First-principles data

Na2HgBi in Cmcm, on the lattice of Na2AuBi | r²SCAN (remark: without LO-TO splitting) | ω<sub>max</sub>(Γ) 190 cm-1
orthorhombic Y<sub>2</sub>Ni<sub>2</sub>Ga in Immm | HSE06 (remark: without LO-TO splitting) | ω<sub>max</sub>(Γ) 200 cm-1
TiPtCu4 in F-43m | EAM (force field) (remark: without LO-TO splitting) | ω<sub>max</sub>(Γ) 408 cm-1
tetragonal TaRhNi<sub>2</sub> in I4/mmm | PBEsol (remark: without LO-TO splitting) | ω<sub>max</sub>(Γ) 246 cm-1
tetragonal Rb<sub>2</sub>NiBr<sub>5</sub> in I4mm | SevenNet-l3i5 (machine-learned potential) (remark: without LO-TO splitting) | ω<sub>max</sub>(Γ) 219 cm-1
PtS2Cl6 in P-1 | HSE06+D3(BJ) (remark: without LO-TO splitting) | ω<sub>max</sub>(Γ) 526 cm-1
hexagonal AgCuGa<sub>2</sub>O<sub>4</sub> in P-6m2 | LDA+U (remark: without LO-TO splitting) | ω<sub>max</sub>(Γ) 752 cm-1
cubic IrRhAgGa in F-43m | r²SCAN (remark: without LO-TO splitting) | ω<sub>max</sub>(Γ) 218 cm-1
Ge9C in R3m, +1.6% uniaxial strain along [0001], other dimensions held | PET-OMAD-S (machine-learned potential) (remark: without LO-TO splitting) | ω<sub>max</sub>(Γ) 593 cm-1
hexagonal Xe in P6<sub>3</sub>/mmc, at 4.5 GPa | HSE06+D3 (remark: without LO-TO splitting) | ω<sub>max</sub>(Γ) 94 cm-1
Sc3NiCu2 in Cmmm, at 4 GPa | PBEsol (remark: without LO-TO splitting) | ω<sub>max</sub>(Γ) 253 cm-1
rhombohedral Hg<sub>2</sub>Zn<sub>3</sub>Se<sub>4</sub>Te in R3m, (0001) plane strained biaxially by -1% | PBEsol (remark: without LO-TO splitting) | ω<sub>max</sub>(Γ) 227 cm-1
C16 Zr<sub>2</sub>Ni in I4/mcm | PBEsol (remark: without LO-TO splitting) | ω<sub>max</sub>(Γ) 226 cm-1
tetragonal TiIrGeSi in P4mm | HSE06 (remark: without LO-TO splitting) | ω<sub>max</sub>(Γ) 384 cm-1
ZrSeTe in P-3m1 | BEEF-vdW (remark: without LO-TO splitting) | ω<sub>max</sub>(Γ) 235 cm-1
cubic PtNiAl<sub>2</sub> in Fm-3m | PBEsol (remark: without LO-TO splitting) | ω<sub>max</sub>(Γ) 321 cm-1